crystal	space group	case	functional	remark	formation energy for E$_F$ in the middle of the band gap [eV]
SrO$_2$	Pnma	hydrogen interstitial defect (H$_{i}$), μ$_i$ fixed by the host's decomposition phases	r²SCAN with HSE06 band edges	further charges may be stable	-0.02